First-principles data

Task: estimate the MS1 result for ThPbI2Br4 [Cc] (remark: doubtful: it includes the strain energy of another functional's geometry).
Answer: ThPbI6–ThPbBr6 mixing energy (P-31c endmembers as reference) 1.792 meV per atom